Computed values

| crystal | case | functional | result |
|---|---|---|---|
| bare (111)-oriented bixbyite Y2O3 surface | etch step CH3F(g) → CH3 (on 1 O) + F (on 3 Y) (CH3F breaking its C-F bond), periodic slab with a lateral area of 1.94 nm² | r²SCAN+rVV10 | fluorine–carbon separation in the transition state for the bond that breaks 2.06 Å; ν_imag(TS) (lower bound) 536 cm⁻¹ |
| bare ZrN(100) | etch step CH3F(g) → CH3 (on 1 Zr) + F (on 1 Zr) (CH3F breaking its C-F bond), 1.36 nm² cell | r²SCAN+rVV10 | interatomic F-C distance in the activated complex (bond cleaved by the reaction) 1.69 Å; lower bound on ν‡, the imaginary frequency at the saddle point 829 cm⁻¹ |
| clean GaAs(110) surface | etch step CH3F(g) → CH3 (on 1 As) + F (on 1 Ga) (CH3F breaking its C-F bond), periodic slab with a lateral area of 1.35 nm² | r²SCAN+rVV10 | fluorine–carbon separation in the transition state for the bond that breaks 1.79 Å; ν_imag(TS) (lower bound) 490 cm⁻¹ |
| WC(0001) with W termination, clean | etch step CHF3(g) → CHF2 (on 3 W) + F (on 3 W) (CHF3 breaking its C-F bond), lateral cell area of 0.88 nm² | r²SCAN+rVV10 | interatomic F-C distance in the activated complex (bond cleaved by the reaction) 1.84 Å; lower bound on ν‡, the imaginary frequency at the saddle point 561 cm⁻¹ |